At the PET-MAD-S 1.6+D3(BJ) (machine-learned potential) level, TeAsCl (P6₃mc) (uniaxial strain ε = +2.4% along [1-100]) shows an energy difference ΔE with respect to the unstrained lattice of 2.516 meV atom⁻¹ and a uniaxial stress (tension positive) of 1.274 GPa.